Simulation summary

compound & space group & theory & remark & result \\
\hline
TlPr2MnTe5 & P2/c & r2SCAN meta-GGA & - & density 6.56 g/cc; decomposition energy (negative if stable) 62 meV per atom; DOS(EF) 0.07 per eV per atom \\
Cr3ZnB & Cmcm & r2SCAN meta-GGA & the magnetic order is undecided & highest magnetic moment on any atom 2.79 Bohr magnetons; volume magnetization μ0M 0.00 T; abs(P(EF)) 0.00 % \\